compound; symmetry; measured; method; result
IrAlO4; Cmmm; -; r²SCAN; "density 7.976 g cm⁻³; mean nearest-neighbour distance 1.910 Å"
Sr3As2; #71; -; PBEsol; "density 3.513 g cm⁻³; mean nearest-neighbour distance 3.083 Å; cell length a 4.554 Å; lattice parameter b 5.973 Å; c-axis lattice parameter 14.35 Å; minimum Sr–neighbor distance d_min 3.073 Å"
WAs; #194; -; r²SCAN; "density 13.56 g cm⁻³; mean nearest-neighbour distance 2.588 Å; cell length a 3.097 Å; c-axis lattice parameter 15.26 Å; mean As-site bond distance (CN = 6) 2.615 Å"
HgMnSSe; Cm; -; HSE06; "density 5.864 g cm⁻³; mean nearest-neighbour distance 2.524 Å; cell length a 15.41 Å; lattice parameter b 4.206 Å; c-axis lattice parameter 7.225 Å; β angle of the conventional unit cell 117.6 deg"
TaRh6Au2; #71; -; r²SCAN; "density 14.75 g cm⁻³; mean nearest-neighbour distance 2.699 Å; cell length a 3.864 Å; lattice parameter b 8.332 Å; c-axis lattice parameter 8.339 Å; mean Ta-site bond distance (CN = 12) 2.719 Å"
K5HCl4; #166; -; HSE06; "density 1.849 g cm⁻³; mean nearest-neighbour distance 3.105 Å; cell length a 4.410 Å; c-axis lattice parameter 54.10 Å; mean Cl-site bond distance (CN = 6) 3.154 Å"
Cs4Au2PAs; #38; -; HSE06; "density 5.840 g cm⁻³; mean nearest-neighbour distance 3.055 Å; cell length a 6.817 Å; lattice parameter b 11.07 Å; c-axis lattice parameter 7.776 Å; mean As-site bond distance (CN = 2) 2.512 Å"
Mn2ReAl5; #38; -; PBEsol; "density 6.487 g cm⁻³; mean nearest-neighbour distance 2.633 Å; cell length a 5.380 Å; lattice parameter b 5.383 Å; c-axis lattice parameter 15.24 Å; mean Re-site bond distance (CN = 12) 2.694 Å"
LiScSeTe; R3m; -; PBEsol; "density 3.784 g cm⁻³; mean nearest-neighbour distance 2.630 Å; cell length a 4.438 Å; mean Li-site bond distance (CN = 4) 2.659 Å"
V2C; #164; density = 5.75 g/cm³ (Mo2C type, x-ray), a = 2.9, c = 4.587 Å (Mo2C type); r²SCAN; "density 5.861 g cm⁻³; mean nearest-neighbour distance 2.017 Å; cell length a 2.877 Å; c-axis lattice parameter 4.502 Å; mean V-site bond distance (CN = 3) 2.017 Å"
Cs2RbFeF6; #87; -; PBEsol; "density 4.477 g cm⁻³; mean nearest-neighbour distance 2.248 Å; cell length a 6.473 Å; c-axis lattice parameter 9.224 Å; mean Fe-site bond distance (CN = 6) 1.949 Å"
VPt3S8; #12; -; rVV10; "density 6.498 g cm⁻³; mean nearest-neighbour distance 2.423 Å; cell length a 12.09 Å; lattice parameter b 3.563 Å; c-axis lattice parameter 12.05 Å; β angle of the conventional unit cell 118.5 deg"
TaNi7; I4/mmm; -; PBEsol; "density 11.04 g cm⁻³; mean nearest-neighbour distance 2.463 Å; cell length a 3.570 Å; c-axis lattice parameter 13.97 Å; mean Ni-site bond distance (CN = 12) 2.503 Å"
Sr3PbSn2O9; #164; -; HSE06; "density 6.787 g cm⁻³; mean nearest-neighbour distance 2.209 Å; cell length a 5.811 Å; c-axis lattice parameter 7.123 Å; mean Sr-site bond distance (CN = 12) 2.907 Å"
Pb2CdHgSe4; #121; -; PBEsol; "density 6.484 g cm⁻³; mean nearest-neighbour distance 2.723 Å; cell length a 6.366 Å; c-axis lattice parameter 13.19 Å; mean Pb-site bond distance (CN = 4) 2.923 Å"
In5BNAs5; #8; -; r²SCAN; "density 5.714 g cm⁻³; mean nearest-neighbour distance 2.304 Å; cell length a 20.64 Å; lattice parameter b 4.096 Å; c-axis lattice parameter 7.084 Å; β angle of the conventional unit cell 109.1 deg"